At the DFT (r2SCAN) level, ReB2-type B₂W shows an E_f of -0.36 eV atom⁻¹.

According to r²SCAN+rVV10, Al₂InRbTe₅ (Cm) has an E_f of -0.65 eV atom⁻¹.

At the DFT (r2SCAN) level, F₇GeRb₃ (P4/mbm) shows a mean atomic volume of 17.2 Å³/atom.

According to Boltzmann equation in PET-OMAD, on a structure that the potential relaxed and DFT didn't, Cs2SrHgSb2 (Pmc21) (temperature: 300) has an off-diagonal share of the lattice thermal conductivity at room temperature in an MLIP-based BTE calculation of 33 %, a four-phonon scattering fraction for heat-carrying phonons at room temperature (BTE, MLIP) of 14 % and a mean free path above which phonons carry half of the heat at room temperature (Boltzmann transport, machine-learned potential) of 6.4 nm.